Calculated properties

PBE+D3(BJ) predicts that a two-dimensional structure of hexagonal niobium selenide NbSe2 [No. 194] (3-layer-thick film) has a mean nearest-neighbour (NN) spacing of 2.591 angstrom, a height difference Δz between the highest and lowest atoms of 15.62 angstrom and an avg. interlayer spacing of 6.120 angstrom.
GGA-PBE predicts that the (110) surface of B33 ZrNi [Cmcm] (6.3 Å film) has a mean nearest-neighbour (NN) spacing of 2.576 angstrom, a separation of the film's two opposite outermost atomic planes of 5.042 angstrom and a shortest interatomic distance of 2.538 angstrom.
GGA-PBEsol gives a (110)-oriented surface of chalcopyrite ZnSnP2 (7.9 Å thick film) a mean nearest-neighbour (NN) spacing of 2.375 angstrom, a separation of the film's two opposite outermost atomic planes of 6.455 angstrom and a shortest interatomic distance of 2.308 angstrom.
GGA-PBE gives a (110) film of TaNbTc2 (about 9 Å thick, with Ti for the outermost Ta) a mean nearest-neighbour (NN) spacing of 2.652 angstrom, a height difference Δz between the highest and lowest atoms of 6.591 angstrom and a nearest-neighbour distance from a substitution site to the rest of the slab of 2.682 angstrom.
GGA-PBEsol gives the (110) surface of Au3Cu [P4/mmm] (8.1 Å film) a mean nearest-neighbour (NN) spacing of 2.680 angstrom, a separation of the film's two opposite outermost atomic planes of 6.031 angstrom and a shortest interatomic distance of 2.601 angstrom.
GGA-PBE predicts that a (010)-oriented surface of modderite (CoAs) (5.2 Å thick film) has a mean nearest-neighbour (NN) spacing of 2.268 angstrom, a separation of the film's two opposite outermost atomic planes of 3.601 angstrom and a shortest interatomic distance of 2.245 angstrom.
GGA-PBE predicts that a (10-11) film of NaNbO3 (about 9 Å thick, with S for the outermost O) has a mean nearest-neighbour (NN) spacing of 2.026 angstrom, a height difference Δz between the highest and lowest atoms of 9.506 angstrom and a nearest-neighbour distance from a substitution site to the rest of the slab of 2.264 angstrom.
GGA-PBEsol predicts that a (001) film of LiBr (about 14 Å thick, with Na for the outermost Li) has a mean nearest-neighbour (NN) spacing of 2.700 angstrom, a height difference Δz between the highest and lowest atoms of 11.33 angstrom and a nearest-neighbour distance from a substitution site to the rest of the slab of 2.707 angstrom.
GGA-PBEsol predicts that a (110)-oriented surface of monoclinic Fe3Ni2 intermetallic [No. 12] (7.5 Å thick film) has a mean nearest-neighbour (NN) spacing of 2.331 angstrom, a separation of the film's two opposite outermost atomic planes of 6.652 angstrom and a shortest interatomic distance of 2.277 angstrom.
r²SCAN gives a (11-20)-oriented surface of rhombohedral Cd5S4Se [No. 160] (6.2 Å thick film) a mean nearest-neighbour (NN) spacing of 2.499 angstrom, a separation of the film's two opposite outermost atomic planes of 4.732 angstrom and a shortest interatomic distance of 2.461 angstrom.
r²SCAN predicts that a (001)-oriented surface of NaCl-type SnSe (15.0 Å thick film) has a mean nearest-neighbour (NN) spacing of 2.845 angstrom, a separation of the film's two opposite outermost atomic planes of 11.84 angstrom and a shortest interatomic distance of 2.804 angstrom.
r²SCAN gives a (11-20)-oriented surface of rhombohedral B2NP [No. 160] (8.7 Å thick film) a mean nearest-neighbour (NN) spacing of 1.633 angstrom, a separation of the film's two opposite outermost atomic planes of 8.106 angstrom and a shortest interatomic distance of 1.482 angstrom.
GGA-PBEsol predicts that the (11-20) surface of InBSb2 [P3m1] (8.1 Å film) has a mean nearest-neighbour (NN) spacing of 2.398 angstrom, a separation of the film's two opposite outermost atomic planes of 7.400 angstrom and a shortest interatomic distance of 2.229 angstrom.
r²SCAN+D3(BJ) predicts that a two-dimensional structure of monoclinic Mo4SSe7 [No. 8] (2-layer-thick film) has a mean nearest-neighbour (NN) spacing of 2.483 angstrom, a height difference Δz between the highest and lowest atoms of 9.851 angstrom and an avg. interlayer spacing of 6.489 angstrom.
GGA-PBE gives a two-dimensional structure of Ga6Te5S a mean nearest-neighbour (NN) spacing of 2.546 angstrom, a height difference Δz between the highest and lowest atoms of 5.133 angstrom, a lattice parameter a of 7.006 angstrom, an average distance between S and its 3 nearest neighbours of 2.411 angstrom and an average distance between Te and its 3 nearest neighbours of 2.696 angstrom.
GGA-PBEsol gives a (100)-oriented surface of orthorhombic niobium tungsten ruthenium nitride Nb2WRuN3 [No. 44] (10.5 Å thick film) a mean nearest-neighbour (NN) spacing of 2.071 angstrom, a separation of the film's two opposite outermost atomic planes of 8.979 angstrom and a shortest interatomic distance of 1.969 angstrom.